First-principles data

Compound; System; Method; Remark; Result
Al_6/ML-MoS₂ (ML = monolayer); lowest total energy among the structures sampled, no cluster-surface reaction; HSE06+D3(BJ)//r2SCAN+rVV10; "the same calculation in r2SCAN+rVV10 missed its lab check; a larger cell may hold a lower, longer shape"; "Eb/n relative to isolated gas-phase atoms (positive = bound) 2.42 eV; fragmentation energy, N → 4 + 2 atoms, both fragments adsorbed 2.09 eV"
3-atom Co nanocluster on the CH₃-capped Si(111) surface, one CH₃ per top Si atom; lowest total energy among the structures sampled, no cluster-surface reaction; r2SCAN+rVV10; "this method missed its lab check; may include a change of the surface itself; an atom lies within the surface; the flat form isn't level"; Eb/n relative to isolated gas-phase atoms (positive = bound) 3.25 eV
α-Al₂O₃(0001)-supported Pt_6 cluster (bare support); lowest total energy among the structures sampled, no cluster-surface reaction; PBEsol; "the same calculation in r2SCAN+rVV10 missed its lab check; the program warned about an electronic state"; Eb/n relative to isolated gas-phase atoms (positive = bound) 4.60 eV